First-principles data

r²SCAN+rVV10 with HSE06 band edges run on Pnma GdGaO3(100) on F-43m ZnS(110) (remark: 4f levels left out) finished: VBO (GdGaO₃ − ZnS) = -2.18 eV, CBO (GdGaO₃ − ZnS) = 0.244 eV
r²SCAN+rVV10 run on hexagonal Hf₃Al₃C₅ (0001)/hexagonal PtSb (101̄0) junction, coincidence cell 2 finished: separation work = 2.03 J/m2, shortest interfacial contact distance = 2.28 angstrom, ΔΦ (Hf₃Al₃C₅ relative to PtSb) = -1.68 eV
r²SCAN+rVV10 run on orthorhombic Cu₂GeTe₃ (121)/orthorhombic Al₄CO₄ (010) junction (remark: this method failed a lab check: work of separation) finished: separation work = 0.890 J/m2
r²SCAN+rVV10 with HSE06 band edges run on hexagonal MoSe₂ (0001) with a cubic Na₂S (111) overlayer finished: VBO (Na₂S − MoSe₂) = 0.449 eV, CBO (Na₂S − MoSe₂) = 2.63 eV
HSE06 with r²SCAN's spin-orbit shift run on Mo₀.₇₅W₀.₂₅Se₂/ZrSSe vdW heterojunction finished: theoretical energy gap of ZrSSe = 1.38 eV, theoretical energy gap of Mo₀.₇₅W₀.₂₅Se₂ = 1.78 eV
r²SCAN+rVV10 run on Sn (100) on baddeleyite-structured ZrO₂ (111) (remark: this method failed a lab check: a work of adhesion's change between two substrates) finished: ideal work of separation (W_sep) = 0.470 J/m2, work of adhesion (limited to the metal's work of cohesion) = 0.473 J/m2, contact angle = 102 degrees
r²SCAN+rVV10 run on P63/mmc Nd(0001) on R-3m Bi2GeTe4(0001) finished: shortest interfacial contact distance = 2.95 angstrom, interfacial dipole energy = -1.32 eV
a dielectric-dependent hybrid with spin–orbit coupling run on β-Al₀.₅In₀.₅GaO₃/β-(In₀.₂₅Ga₀.₇₅)₂O₃ interface, pseudomorphic on β-Al₀.₅In₀.₅GaO₃(001) (remark: this method failed a lab check: barrier for holes) finished: VBO (β-Al0.5In0.5GaO3 − β-(In0.25Ga0.75)2O3) = 0.132 eV
r²SCAN run on Sn₂Cd₄Sr (Cmmm) finished: K0 = 48 GPa
r²SCAN+rVV10 with HSE06 band edges run on 1L-PtSe₂/NbC (100) (remark: this method failed a lab check: a barrier's change between two contacts, against spectra) finished: n-type Schottky barrier = 0.549 eV, p-type Schottky barrier = 1.19 eV
r²SCAN+rVV10 run on BiOCl/WSe₂ vdW heterojunction finished: interlayer binding energy per unit area = 14.1 meV/Å², interlayer distance = 3.41 angstrom, interface dipole potential step = -0.0269 eV
r²SCAN+rVV10 run on TeO₂/MoSeS vdW heterojunction finished: interlayer binding energy per unit area = 16.3 meV/Å², interlayer distance = 3.08 angstrom, interface dipole potential step = -0.100 eV